Calculated properties

Calculations on tetragonal Ta5Nb4Mo [P4/mmm] with DFT-r2SCAN yield a shortest Ta–Mo bond length of 2.80 Å and a shortest Ta–Nb bond length of 2.85 Å.
Calculations on NiZr2S4 [Cm] with DFT-r2SCAN yield a shortest Ni–S bond length of 2.19 Å and a shortest Zr–S bond length of 2.54 Å.
Calculations on hexagonal Nd5Co21B4 [P6/mmm] with DFT-r2SCAN yield a shortest Co–B bond length of 2.06 Å, a shortest Co–Co bond length of 2.41 Å and a shortest Nd–Co bond length of 2.93 Å.
Calculations on monoclinic Sr2CuAg2 [C2/m] with DFT-r2SCAN yield a shortest Cu–Ag bond length of 2.60 Å, a shortest Sr–Ag bond length of 3.21 Å and a shortest Sr–Cu bond length of 3.26 Å.
With r2SCAN+rVV10, we obtain for orthorhombic C19H12N2O2 [C2221] a shortest C–H bond length of 1.08 Å, a shortest C–O bond length of 1.22 Å, a shortest C–N bond length of 1.33 Å and a shortest C–C bond length of 1.38 Å.
With r2SCAN+rVV10, we obtain for cubic La3GeI3 [I4132] a shortest La–Ge bond length of 2.99 Å and a shortest La–I bond length of 3.31 Å.
With DFT-r2SCAN, we obtain for orthorhombic Sc4RuRh3 [Pmmm] a shortest Sc–Ru bond length of 2.74 Å and a shortest Sc–Rh bond length of 2.76 Å.
Calculations on monoclinic C12H16Br2 [P21/c] with r2SCAN+rVV10 yield a shortest C–H bond length of 1.08 Å, a shortest C–C bond length of 1.40 Å and a shortest C–Br bond length of 2.01 Å.
Calculations on triclinic NiSeO2 [P1] with r2SCAN+U yield a shortest Se–O bond length of 1.69 Å and a shortest Ni–O bond length of 1.94 Å.
With DFT-r2SCAN, we obtain for monoclinic Y5Zr [Cm] a shortest Y–Zr bond length of 3.36 Å and a shortest Y–Y bond length of 3.38 Å.
Calculations on monoclinic praseodymium disilicate [P21/c] with DFT-r2SCAN yield a shortest Si–O bond length of 1.61 Å and a shortest Pr–O bond length of 2.30 Å.
With DFT-r2SCAN, we obtain for orthorhombic V3CrIr4 [Cmmm] a shortest V–Ir bond length of 2.57 Å and a shortest V–Cr bond length of 2.62 Å.
Calculations on monoclinic LiRhP2O7 [P21] with DFT-r2SCAN yield a shortest P–O bond length of 1.52 Å, a shortest Li–O bond length of 1.93 Å and a shortest Rh–O bond length of 2.01 Å.
Calculations on tetragonal ScTi4In5 [P4/mmm] with DFT-r2SCAN yield a shortest Ti–In bond length of 3.00 Å, a shortest In–In bond length of 3.02 Å, a shortest Sc–Sc bond length of 3.02 Å and a shortest Ti–Ti bond length of 3.02 Å.
Calculations on SrCa2Cu2 [Cmc21] with r2SCAN+rVV10 yield a shortest Cu–Cu bond length of 2.47 Å, a shortest Ca–Cu bond length of 2.93 Å and a shortest Sr–Cu bond length of 3.15 Å.
With r2SCAN+rVV10, we obtain for monoclinic Rb3Bi2InS6 [C2/m] a shortest In–S bond length of 2.68 Å, a shortest Bi–S bond length of 2.84 Å and a shortest Rb–S bond length of 3.26 Å.
Calculations on orthorhombic Rb2TiTeSe2 [Cmcm] with r2SCAN+rVV10 yield a shortest Ti–Se bond length of 2.52 Å, a shortest Ti–Te bond length of 2.59 Å and a shortest Rb–Se bond length of 3.43 Å.
Calculations on hexagonal BaAlGe [P63/mmc] with DFT-r2SCAN yield a shortest Al–Ge bond length of 2.51 Å, a shortest Ba–Al bond length of 3.59 Å and a shortest Ba–Ge bond length of 3.59 Å.
Calculations on monoclinic Tl3AgTe2Se6 [C2/m] with r2SCAN+rVV10 yield a shortest Te–Se bond length of 2.79 Å, a shortest Ag–Se bond length of 2.80 Å and a shortest Tl–Se bond length of 3.15 Å.
With DFT-r2SCAN, we obtain for TaFeRuAl [F-43m] a shortest Fe–Al bond length of 2.61 Å, a shortest Ta–Fe bond length of 2.61 Å and a shortest Ta–Ru bond length of 2.61 Å.
Calculations on FePaOsO6 [C2/c] with r2SCAN+U yield a shortest Os–O bond length of 1.96 Å, a shortest Fe–O bond length of 2.09 Å and a shortest Pa–O bond length of 2.16 Å.
With DFT-r2SCAN, we obtain for tetragonal Ca2Ni3PtGe4 [P-4m2] a shortest Ni–Ge bond length of 2.35 Å, a shortest Pt–Ge bond length of 2.48 Å and a shortest Ca–Ge bond length of 3.11 Å.
With r2SCAN+rVV10, we obtain for monoclinic K2LaP2S7 [P21/c] a shortest P–S bond length of 2.00 Å, a shortest La–S bond length of 2.91 Å and a shortest K–S bond length of 3.20 Å.
With DFT-r2SCAN, we obtain for tetragonal CaNiPdSi2 [I-4m2] a shortest Ni–Si bond length of 2.38 Å, a shortest Pd–Si bond length of 2.38 Å and a shortest Ca–Si bond length of 3.13 Å.